uncovered (0001) face of ruthenium, surface Ru atom (bonded to 9 Ru, and to W of the adsorbate; 0.1 Å above the adsorbate-free surface's top heavy atom) beside the adsorbed product of the step WCl5 → WCl4* + Cl*, adsorbate coverage of 0.99 per nm² / r2SCAN+rVV10 (remark: the product may have lower forms) / shortest Ru-Ru bond distance 2.63 angstrom / Ru-Ru bond length (max) 2.83 angstrom / Ru–W bond length to the adsorbate 2.31 angstrom
gallium mononitride, lithium in an interstitial position, charge +1, atom: N with 1 Li at 1.95 Å and 4 Ga at 1.97 to 2.01 Å, 1.9 Å from the defect / PBEsol ΔSCF on r2SCAN geometries (remark: such values missed their lab check) / N 1s core-level binding energy shift from the defect-free crystal 0.55 eV
reaction Cu(dmap)2* → Cu(dmap)* + dmap* on Al-terminated θ-CuAl2(001), dmap: 1-dimethylamino-2-propoxide / r2SCAN+rVV10//rev-vdW-DF2 (remark: this method puts whole depositions too far uphill) / reaction energy relative to isolated adsorbed species, without coadsorbate interactions -1.62 eV
CoI2* dissociation to CoI* + I* at the (0001) surface of cobalt / harmonic transition-state theory on optB88-vdW//rev-vdW-DF2 (remark: the same calculation in rev-vdW-DF2 missed its lab check on barriers; no saddle was found on the path) / base-10 logarithm of the forward reaction rate constant in s⁻¹ at 200 °C 11.4 / base-10 logarithm of the forward reaction rate constant in s⁻¹ at 300 °C 11.8 / base-10 logarithm of the forward reaction rate constant in s⁻¹ at 400 °C 12.1 / log10(k_rev/s⁻¹) at 300 °C, per site at unit coverages 12.1